DFT-r2SCAN gives BaCuPdF₆ (space group C2, no. 5) a formation energy of -2.4 eV atom⁻¹.

r2SCAN+rVV10 predicts that Tl₂GaBr₃ (space group Immm, no. 71) has a formation energy of -0.8 eV atom⁻¹.

DFT-r2SCAN gives BaLa4Ti4O15 (space group P3c1) a formation energy of -3.6 eV atom⁻¹.

DFT-r2SCAN gives MgNi₆In₈ (space group R3̄, no. 148) a formation energy of -0.2 eV atom⁻¹.